DFT results

formula	case	method	remark	result
low-density amorphous structure of InGaZnO4 at 4.75 grams per cubic centimetre	O atom (bonded to 1 In, 1 Ga and 1 Zn; 3.54 Å from the defect) at interstitial H (charge -1; as H on metal; nearest metals Ga at 1.6 Å, Zn at 2.1 Å, Ga at 3.2 Å, Zn at 3.4 Å and In at 3.7 Å)	HSE06 on r²SCAN geometries	such values missed their lab check; a learned potential made the glass; usually not the lowest form at this charge	¹⁷O NMR quadrupolar coupling parameter C_Q 4.81 MHz
AlOF in the amorphous phase	ligand transfer F* + AlCl(CH3)2 → CH3* + AlFCl(CH3), which hands CH3 to a top Al atom (originally bonded to 4 F and 2 O), simulation cell with a 1.39 nm² cross-section parallel to the surface	ωB97M-V//r²SCAN+rVV10	not checked against measurements; one site of one small amorphous model; other bonds change too; the starting site has a lower form	adsorption energy of the unreacted molecule (negative = exothermic) -1.76 eV
an isolated pair of neutral In and Xe atoms	lowest electronic state found, relative to the separate atoms	scalar-relativistic CCSD(T)	not checked against measurements	pair potential V(r) at r = 2 Å 8.650 eV; pair potential V(r) at r = 2.2 Å 4.581 eV; pair potential V(r) at r = 2.4 Å 2.433 eV; pair potential V(r) at r = 2.6 Å 1.278 eV; pair potential V(r) at r = 2.8 Å 0.651 eV; pair potential V(r) at r = 3 Å 0.311 eV
amorphous InGaZnO_x (In/Ga/Zn molar ratio 4/1/1)	Zn atom (neighbours O at 1.90, 1.96, 2.03 and 2.16 Å; nearest metal Zn at 3.04 Å; 4.82 Å from the defect) at an O vacancy (charge +1; the missing O was bonded to 2 In and 1 Ga; nearest metals In at 1.5 Å, Ga at 2.6 Å, In at 2.7 Å, Zn at 3.2 Å and In at 4.7 Å)	LAK on r²SCAN geometries	not checked against measurements; a learned potential made the glass; the isotropic part lacks core polarization; this form is never the stable one in HSE06	isotropic part of the ⁶⁷Zn hyperfine interaction 14.1 MHz; smallest-magnitude principal component of the zinc-67 hyperfine interaction 13.6 MHz; principal value of A(⁶⁷Zn) with the second-largest magnitude 13.7 MHz; largest-magnitude principal component of the zinc-67 hyperfine interaction 15.0 MHz